Computed values

CoPtNi3Al3 (space group Pm), neutral Al vacancy (site 2 of 3), 24-atom cell; OFR2; electronic DOS in a window of about ±0.4 eV centered on the Fermi energy: 0.736 states/eV per atom
Ca2ZnSn (space group P4/mmm), neutral Ca-on-Sn antisite, 32-atom cell; DFT (r2SCAN); electronic DOS in a window of about ±0.4 eV centered on the Fermi energy: 0.406 states/eV per atom
CaLaPdAg (space group Pm); r2SCAN+SOC; electronic DOS in a window of about ±0.4 eV centered on the Fermi energy: 0.670 states/eV per atom
Ba4CoNi3Ga8 (space group Cm); hybrid DFT (HSE06); electronic DOS in a window of about ±0.4 eV centered on the Fermi energy: 0.496 states/eV per atom
LaY2ScP4 (space group P2/m), Sn substituting for P (next to 1 La, 2 Sc and 3 Y), 1 in 16; mBEEF; electronic DOS in a window of about ±0.4 eV centered on the Fermi energy: 0.201 states/eV per atom
Hf3Zr2N5 (space group I4/mmm), O_N (next to 1 Hf and 5 Zr), 1 in 25; r2SCAN+D3(BJ); electronic DOS in a window of about ±0.4 eV centered on the Fermi energy: 0.314 states/eV per atom
Zr4CoPd (space group P4/mcc); optPBE-vdW; electronic DOS in a window of about ±0.4 eV centered on the Fermi energy: 1.162 states/eV per atom
Sc8AlInSe2S4 (space group C2/m); vdW-DF3-opt2; electronic DOS in a window of about ±0.4 eV centered on the Fermi energy: 0.487 states/eV per atom
Ba5Sn2Bi (space group Fmmm), Pb_Bi, 1 in 4; r2SCAN+rVV10+SOC; electronic DOS in a window of about ±0.4 eV centered on the Fermi energy: 0.459 states/eV per atom
TaNb2MoS8 (space group Pmm2); HSE06+D3(BJ); electronic DOS in a window of about ±0.4 eV centered on the Fermi energy: 0.400 states/eV per atom
La2Au4GaSi3 (space group P-4m2), La_Au^0 (site 1 of 3), 30-atom cell; DFT (PBEsol); electronic DOS in a window of about ±0.4 eV centered on the Fermi energy: 0.379 states/eV per atom
Sc4SiTe3 (space group P2/c), S_Te (site 1 of 3), 1 in 12; DFT (PBEsol); electronic DOS in a window of about ±0.4 eV centered on the Fermi energy: 0.442 states/eV per atom